DFT results

r²SCAN gives monoclinic SrCa2GeS4 (Pm, No. 6) a formation energy of -1.9 eV/atom. r2SCAN+rVV10 predicts that monoclinic Ge4SiS6 (Cc, No. 9) has a formation energy of -0.3 eV/atom. r2SCAN+rVV10 gives monoclinic NaLaSe2 (C2/m, No. 12) a formation energy of -2.0 eV/atom. r²SCAN gives Mn4CoSb4 (C2/m) a formation energy of -0.1 eV/atom. r2SCAN+rVV10 gives orthorhombic Ca9YCu8O16Cl4 (Cmmm, No. 65) a formation energy of -2.2 eV/atom. In the lab, AgNO3 (Pbca) shows a formation enthalpy of -124 kJ/mol (298 K). r2SCAN+rVV10 gives cubic AgNO3 (silver nitrate) (P4332, No. 212) a formation energy of -0.2 eV/atom. r²SCAN gives tetragonal MnU2N4 (I4/mmm, No. 139) a formation energy of -1.4 eV/atom. r²SCAN gives Ru4Al3 (R-3) a formation energy of -0.6 eV/atom. r²SCAN gives tetragonal KMo14Sb4 (P4/mmm, No. 123) a formation energy of 0.0 eV/atom. r²SCAN predicts that monoclinic Nd2GeO5 (P21/c, No. 14) has a formation energy of -3.1 eV/atom. r²SCAN gives monoclinic DyTaO4 (dysprosium tantalate) (P2/c, No. 13) a formation energy of -3.6 eV/atom. r²SCAN gives trigonal AgTiTe2 (P3m1, No. 156) a formation energy of -0.5 eV/atom.